DFT results

At the DFT (r2SCAN) level, La2Cu3Au (Fmmm, No. 69) shows an interband contribution to ε2 at 0.5 eV of 53, an interband contribution to ε2 at 0.75 eV of 49, an interband contribution to ε2 at 1 eV of 48, an interband contribution to ε2 at 1.25 eV of 40, an interband contribution to ε2 at 1.5 eV of 19 and an interband contribution to ε2 at 2 eV of 6.0.

At the r2SCAN+U shifted to the HSE06 gap level, LiCoRuF6 (P-31c) shows an index of refraction at 589 nm for light polarized perpendicular to the c-axis of 1.68 and a RI at 589 nm (along c) of 1.66.

According to DFT (r2SCAN), Ba2SrWN4 (Pmn21, No. 31) has an average volume of barium atoms by Bader partitioning of 28.2 Å³, an average volume of strontium atoms by Bader partitioning of 20.4 Å³, an average volume of tungsten atoms by Bader partitioning of 13.5 Å³ and an average volume of nitrogen atoms by Bader partitioning of 20.3 Å³.

At the DFT (r2SCAN) level, Ta7Mo (Pmmm, No. 47) shows a ρλ along the worst axis of 10.4 ×10⁻¹⁶ Ω m².